DFT results

1. half-Heusler ScAuSn, substitutional N impurity at the Sn site, Δμ at the growth limit of lowest defect ΔHf: r2SCAN with HSE06 band edges formation energy (EF = Eg/2) 4.97 eV